Computed values

## RaPbF₆ [R-3, no. 148]
r2SCAN meta-GGA results
mean Bader basin volume (Ra): 26.8 Å³
mean Bader basin volume (Pb): 12.9 Å³
mean Bader basin volume (F): 14.6 Å³

## Bi₃NF₆ [Pbcm, no. 57]
r2SCAN meta-GGA results
electrons per atom (filled shells, Bi 6s): 1.9
band centre from the valence band top (filled shells, Bi 6s): -8.05 eV
electrons per atom (filled shells, Bi 6p): 1.2
band centre from the valence band top (filled shells, Bi 6p): -3.53 eV
electrons per atom (filled shells, N 2p): 4.2
band centre from the valence band top (filled shells, N 2p): -1.71 eV